DFT results

formula & symmetry & case & theory & formation energy [eV/atom] & experiment \\
\hline
Th2NiC (thorium nickel carbide) & Cmcm & - & r²SCAN & -0.43 & - \\
iridium sesquioxide & Pm & - & r²SCAN & -0.79 & - \\
MoNi2ZnP3 (molybdenum nickel zinc phosphide) & P3 & - & r2SCAN+rVV10 & -0.44 & - \\
FeScTaO5 & Cmc21 & - & r2SCAN+U & -3.01 & - \\
BaY2WTe6 (barium yttrium tungsten telluride) & Pm & - & r²SCAN & -1.25 & - \\
ruthenium diselenide & P21/m & - & r2SCAN+rVV10 & -0.41 & RuSe2 (Pa-3): formation enthalpy -170.55 kJ/mol, or -0.5892 eV/atom \\
AuAl & C2/m & - & r²SCAN & -0.35 & AuAl (β): formation enthalpy -77.4 kJ/mol \\
Zn4HfN4 (zinc hafnium nitride) & I213 & - & r²SCAN & -0.46 & - \\
VSbO4Se & P21 & - & r2SCAN+U+rVV10 & -1.75 & - \\
ZnCrTiSe3S & P41 & - & r2SCAN+rVV10 & -1.06 & - \\
Y2Re2O7 (yttrium rhenium oxide) & Fd-3m & - & r²SCAN & -2.63 & - \\
VSb3S6 & P21/m & - & r2SCAN+rVV10 & -0.52 & - \\
Co-Ni-Pt compound Co3NiPt5 & I4mm & - & r²SCAN & -0.14 & - \\
Tl3Cu8Co2S8 & I4/mmm & - & r²SCAN & -0.32 & - \\
CaGaBr3 & R-3c & - & r²SCAN & -1.54 & - \\
Nb-W-Mn compound NbWMn4 & F-43m & - & r²SCAN & 0.08 & - \\
Nb2Cu2B (niobium copper boride) & C2/m & - & r²SCAN & -0.30 & - \\
Nb3N & Pnma & - & r²SCAN & -0.71 & - \\
HfGeAs2 & Cmcm & no spin & r2SCAN+rVV10 & -0.62 & - \\
Mn2InWO6 (manganese indium tungsten oxide) & P1 & - & r2SCAN+U & -2.02 & - \\
Ga2MoO5 (gallium molybdenum oxide) & P21/c & - & r²SCAN & -2.06 & - \\
MgAuScSiS4 & P1 & - & r2SCAN+rVV10 & -1.27 & - \\
Y2Cu2MgS5 (yttrium copper magnesium sulfide) & P21/c & - & r2SCAN+rVV10 & -1.59 & - \\
La-Co-Al compound LaCo4Al & Cmmm & - & r²SCAN & -0.13 & - \\